Calculated properties

Tb6FeBi2(10-10) slab [P-62m, no. 189], top layer Tb, then Bi and Tb
functional: r2SCAN+rVV10
remark: 4f moments left out
local moment on the iron atoms nearest the surface: 2.61 μB

MgSnP2(110) slab [I-42d, no. 122], top layer MgSnP2, then MgSnP2
functional: r2SCAN
surface energy γ: 0.80 J/m2